Calculated properties

crystal; space group; case; functional; remark; Debye temperature (elastic) [K]
Pd2SbSn; Amm2; -; PET-OMat-S (machine-learned potential); -; 194.3
MgCdTe2; P-4m2; -; DFT-PBEsol; -; 169.0
CrFrSe2; R-3m; -; DFT-HSE06; -; 229.2
Co4Nb3Ru5; Pmmm; -; DFT-r2SCAN; -; 496.7
Ag2MgMoSe4; I-4; -; DFT-HSE06; not the ground state; 178.8
ordered Zn0.75Hg0.25Se; Pmm2; -; DFT-PBEsol; -; 228.5
Ag2CuFrTe2; C2/m; -; DFT-HSE06; -; 92.73
SrLi2Ni; Cmcm; on the lattice of SrLi2Pd; DFT-PBEsol; -; 248.6
PdIn; Cmcm; -; DFT-PBEsol; -; 170.1
BiInPb; Cm; -; DFT-r2SCAN; -; 128.5
InGa3SbAs3; P1; on the lattice of InAl3SbAs3; DFT-r2SCAN; -; 295.4
CrTa2; I4/mmm; -; DFT (LDA); -; 265.7
Sr2CaBi2; Cmc21; -; DFT-r2SCAN; doubtful: it relaxed to a cell whose proportions differ from the given one's by over 8%; 158.9
NaMg2AlSe4; I-42m; -; SG4; -; 197.8
N2TaZr; Pmma; -; DFT-HSE06; -; 594.9
Pt6Cu2Zn; Fmmm; on the lattice of Au6Cu2Zn; DFT-r2SCAN; -; 204.7
AgH3K; I4/mmm; -; DFT-r2SCAN; -; 275.8
CaO3Sb; R-3; -; DFT-PBEsol; -; 468.3
ordered LaCdSi0.25Ge0.75; C2; -; DFT-PBEsol; -; 270.3
AuSbZr; Pnma; -; DFT-r2SCAN; -; 212.8
ordered Ta1.5Nb1.5W2Mo2; Amm2; Amm2 site ordering, fraction of unlike pairs = 67%; PET-OMat-S (machine-learned potential); -; 310.1
AlLiSe4Zn2; I-4; fixed LiCd2AlSe4 cell; DFT-PBEsol; -; 263.4
In2MoTi3; Cmmm; -; DFT-r2SCAN; -; 366.1
RuV; Imma; -; PET-OMat-S (machine-learned potential); -; 458.4